Computed values

zinc blende Ge0.5Si0.5, fluorine interstitial defect, modeled as ordered, q = -1 defects at 1E20/cm³, 300 K, single-mode relaxation-time approximation, no phonon scattering by electrons or holes; HSE06 (partly with r2SCAN force constants) + T-matrix and Boltzmann transport (remark: the same calculation in r2SCAN missed its lab check on dopants that give free carriers; the real, disordered material conducts heat much less well); frequency below which phonons contribute 50% of κ_L 1.8 THz; phonon mean free path ℓ at which the normalised accumulated κ is 50% 910 nm
reactant complex of the gas-phase oxidative addition Ir(acac) + CH3OH → IrH(CH3O)(acac), singlet; acac: acetylacetonate; r2SCAN-D4//ωB97X-D3(BJ) (remark: not checked against measurements); ΔH_298 with respect to the isolated reactants -118.0 kJ mol⁻¹
wurtzite AlN with Ga on 8.33% of the cation sites, stress-free, one quasi-random Al44Ga4N48 cell, single domain; DFT (LDA) (remark: not checked against measurements); piezoelectric coefficient e33 1.54 C m⁻²; piezoelectric coefficient e31 -0.64 C m⁻²; piezoelectric coefficient e15 -0.37 C m⁻²; e31,f -1.10 C m⁻²
monoclinic HfO2, oxygen vacancy paired with an indium-on-hafnium substitution, O site in a shell of 3 Hf, mean radius 2.08 Å, charge states 0 and -1 with net moments of 1 μB and 0 μB respectively; DFT-r2SCAN (remark: one charge is never the lowest (negative U); one vibration describes it poorly; the host also self-traps holes; such values missed their lab check); spectral width of the emission at T = 0 K (h⁺ capture, initial q = -1) 0.45 eV
NH3* + Cl* → NH2* + HCl* on W(110); RPBE//rev-vdW-DF2 (remark: only an estimate, as no saddle converged); activation energy relative to the separately adsorbed reactants 1.79 eV
the 180° domain wall on (11-20) in wurtzite Al0.750Mg0.125Zr0.125N, the armchair inversion boundary, one random arrangement of 240 sites; PBEsol on r2SCAN+rVV10 geometries (remark: not checked against measurements); domain wall formation energy (DWE) 246 mJ/m²; mean barrier for sideways motion of the flat domain wall by one step 169 mJ/m²
amorphous gallium-zinc oxide (1:5 Ga:Zn), Zn atom (with a share of the trapped electrons; neighbours O at 1.89, 2.00 and 2.20 Å; nearest metal Ga at 2.35 Å; 4.73 Å from the defect) at interstitial H (charge -1; as a hydroxyl; nearest metals Zn at 2.4 Å, Zn at 2.4 Å, Zn at 2.4 Å, Ga at 2.9 Å and Zn at 2.9 Å); DFT-r2SCAN (remark: such values missed their lab check; a learned potential made the glass; metals trap two of the electrons, and in HSE06 such forms are almost never as stable as charge +1); nuclear quadrupole coupling constant C_Q of ⁶⁷Zn -27.3 MHz; asymmetry parameter of the nuclear quadrupole interaction 0.73
freestanding (201)-oriented antipolar Pbca Hf0.5Zr0.5O2 thin film with a thickness of 5 cation layers, indices in the a, b, c = 10.0, 5.2, 5.1 Å setting, Hf/Zr alternating plane by plane, adsorbate-free; r2SCAN+rVV10 (remark: not checked against measurements; it may have no barrier to the lower form; only metastable; the k-mesh can miss a band edge); ionization energy of the surface with the higher vacuum level 6.31 eV; IP (surface with the lower vacuum level) 5.98 eV; electron affinity E_ea of the termination with the higher vacuum energy 2.58 eV; depth of the conduction band minimum below the lower of the two surface vacuum levels 2.24 eV; computed energy band gap (counting any surface states) 3.74 eV
reaction Ti(N(CH3)2)2Cl2* → Ti(CH3NCH2)(N(CH3)2)Cl2* + H* on Al-terminated γ-TiAl(110); RPBE//rev-vdW-DF2; E_TS − E_IS, with the adsorbed reactant as initial state 1.48 eV; transition-state energy referenced to the vapor-phase reactant 1.05 eV
interstitial O in a stack of amorphous HfO2 between TiN(001) electrodes with 5.2 more O per nm², 1.8 Å from the electrode's outer plane at interface 2, 8.6×10¹³ per cm²; DFT-HSE06 (remark: one site in one model; the defect moves or rebonds away from this site; includes a wider rearrangement of the stack; only its sign was checked against measurements); change in electron barrier height, ΔΦ_B,n (positive = higher EWF) 0.22 eV
polar Pca2₁ phase of Hf0.5Zr0.5O2 with 6.25 cat.% Sc and compensating vacancies on 1.56% of O sites, film orientation (001), biaxial strain -3%, one Hf15Zr15Sc2O63 SQS, switching path: uniform, polar ↔ spacer layer swap; r2SCAN+rVV10; volume per cation at the transition state 32.11 Å³; computed energy band gap (at the transition state) 4.23 eV
hydrogen diffusion from below toward the Pd(100) surface, hydrogen at 1.6 atoms per nm², moving from its lowest energy minimum at depths of 2.15 to 4.3 Å to its lowest at depths up to 2.15 Å; BEEF-vdW on rescaled rev-vdW-DF2 geometries; effective barrier for the overall process, ZPE not included 0.10 eV
low-density a-InGaZnO4 model with ρ = 5.24 g·cm⁻³, O atom (of a hydroxyl; neighbours Zn at 1.97 Å (which has 4 O), Zn at 2.17 Å (4 O), In at 2.20 Å (5 O); H at 0.970 Å; 0.97 Å from the defect) at interstitial H (charge +1; as a hydroxyl; nearest metals Zn at 2.4 Å, In at 2.6 Å, Zn at 2.6 Å, Zn at 2.8 Å and In at 2.9 Å); r2SCAN with a full core hole (remark: such values missed their lab check; a learned potential made the glass); O K-edge XAS onset shift vs. the same atom in the defect-free structure 2.26 eV; change in oxygen K-edge X-ray absorption centroid energy from that of the same atom without the defect 0.57 eV
gas-phase dissociation Si(NH2)(NMe2) → Si(NH2) + NMe2; ωB97M-V//ωB97X-D3(BJ) (remark: not checked against measurements); dissociation energy at 0 K 3.78 eV
bare Mo(110), reaction [C6H5O]* + MoCl5 → Cl* + [C6H5O]MoCl4* at a full inhibitor layer of phenol (bound by phenol → C6H5O* + ½ H2; 2.6 per nm²), 1.54 nm² cell; rev-vdW-DF2//r2SCAN+rVV10 (remark: not checked against measurements; the adsorbed precursor is ionized, so this holds only at about one per cell); surface reaction barrier starting from the adsorbed state 0.86 eV
the second transition state in the aqueous cleavage of the Y-O bond of Y(OH)2(H2O)-OSi(OH)3 (a cluster model of a silicate of Y) by H3PO4, 3 further explicit waters, etchant at 1 mol/L, a path on which the metal first binds the new group; at this point: 2 H transfers; ωB97M-V/SMD//B3LYP-D4; Y-O Wiberg bond order (bond to the leaving group) 0.41; IAO-derived charge of the yttrium center 1.43 e; q_IAO(leaving O) -0.95 e
amorphous SiO2 with 4.1 OH per nm², reaction O-H* + O-AlCl2* → (O)2AlCl* + HCl (later ligand exchange; following O-H* + AlCl3 → O-AlCl2* + HCl; the grafted Al is bonded to one O and one OH of the surface), 1.45 nm² cell; r2SCAN+rVV10 (remark: one patch of a glass that a learned potential made); Bader charge of the reacting Al atom at the transition state 2.54 e; Bader charge of the reacting Cl atom at the transition state -0.39 e
the reaction CH3CHCHC* → CH2CHCHC* + H* on Si-terminated NbSi2(10-12); optB88-vdW//rev-vdW-DF2 (remark: the same calculation in rev-vdW-DF2 missed its lab check); E_TS − E_IS, with the adsorbed reactant as initial state 1.28 eV
heavily nitrogen-doped 3C-SiC (F-43m, doping concentration 3.0×10²¹ cm⁻³, 6.25% Si-site substitution), neutral impurities periodically arranged on sites of 3m symmetry, cell dimensions from r2SCAN for the undoped crystal; DFT-r2SCAN (remark: not checked against measurements); mean lattice strain Δa/a on cell relaxation -0.547 %; Δa/a per unit doping concentration -1.81 Å³; computed band gap change due to dopant-induced lattice strain alone -0.011 eV
intermetallic RuAl (Pm-3m), germanium-on-aluminum substitution; PBEsol + defect scattering theory (remark: not checked against measurements); Δρ_0/c in the dilute limit 0.363 μΩ cm per at.%
amorphous In-Ga-Zn oxide (In:Ga:Zn = 2:1:1), O atom (of a hydroxyl; neighbours In at 2.27 Å (which has 6 O), In at 2.27 Å (5 O), In at 2.40 Å (5 O); H at 0.987 Å; 0.99 Å from the defect) at an O vacancy holding two H (charge +2; as one H on metal and a hydroxyl; the missing O was bonded to 3 In; nearest metals In at 1.9 Å, In at 2.1 Å, In at 2.3 Å, In at 3.1 Å and Ga at 3.3 Å); LAK ΔSCF on r2SCAN geometries (remark: a learned potential made the glass; without the cell's charged background, about 0.2 eV higher per unit of positive charge); O 1s XPS binding energy shift vs. the mean over O atoms in the defect-free film 1.65 eV
adsorbate-free (0001) surface of the α polymorph of Al2O3, band of the antisymmetric C-H stretch of CH3 bonded to Si (the lower in wavenumber of 2 such; 2 modes per cell) at the reacting site after the step SiMe3(NMe2) → SiMe3* + NMe2*, cell area 1.4 nm²; r2SCAN+rVV10 (remark: the product may have lower forms); mean length of the bonds involved in the stretch 1.095 angstrom; bond-parallel Cartesian force constant k_∥ between the two bonded atoms 29.8 eV/Å²
an isolated pair of neutral Sc and Mo atoms, lowest electronic state found, head-on collision, by centre-of-mass energy; scalar-relativistic CCSD(T) (remark: not checked against measurements); turning-point distance for a collision energy of 10 eV 1.463 angstrom; turning-point distance for a collision energy of 30 eV 1.271 angstrom; turning-point distance for a collision energy of 100 eV 1.025 angstrom; turning-point distance for a collision energy of 300 eV 0.804 angstrom; turning-point distance for a collision energy of 1000 eV 0.576 angstrom
(O2)_i in a-InZnO (In:Zn = 5:1), site next to a void, relaxing at q = 0 to triplet O2 with no O–metal bonds, Fermi level at the CBM, referenced to gas-phase O2; HISS (remark: a learned potential made the glass; not checked against measurements, and a related check on crystals missed; without dispersion; one site in one model; includes a lasting rearrangement of the glass); E_f (q = -1) 0.17 eV